{"compound": "Ag2S", "space_group": "Cmcm", "system": "Cu substituting for Ag (6-fold site), 1 in 16", "method": "HSE06 hybrid DFT", "remark": "doubtful: it relaxed to a cell whose proportions differ from the given one's by over 8%", "calculated widest gap near the Fermi level [eV]": 1.873, "calculated gap between filled and empty levels [eV]": 1.873, "observed": "undoped Ag2S (P21/c): band gap 1.1 eV (approximate)"}